Compound	Space group	System	Theory	Remark	Mean Al 2p BE shift vs. defect-free bulk in the initial-state approximation (2 atoms 2.6 Å from the defect centre, lower-valued of 2 groups at this distance) [eV]	Al 2p BE(defective) − BE(pristine), initial state only, 2-atom mean for the higher-valued of 2 kinds of site at 2.6 Å from the defect centre [eV]	Initial-state Al 2p BE shift vs. pristine bulk (one atom, 3.7 Å from defect center) [eV]	Initial-state Al 2p BE shift vs. pristine bulk (one atom, 3.9 Å from defect center) [eV]	Al 2p binding-energy shift from the defect-free crystal in the initial-state approximation (average of 2 atoms 4.3 Å from the defect center) [eV]	Initial-state Al 2p BE shift vs. pristine bulk (one atom, 5.6 Å from defect center) [eV]
wurtzite AlN	P63mc	B on Al's site next to Ga on Al's site, charge 0	DFT-r2SCAN	such values missed their lab check, which had only other elements	0.00	0.08	0.07	-0.14	0.04	0.12